First-principles data

## NiBi₂(110) surface in Pa3̄, #205, 9.2 Å slab
rev-vdW-DF2 results
DOS within ~0.4 eV of EF: 0.611 states/eV per atom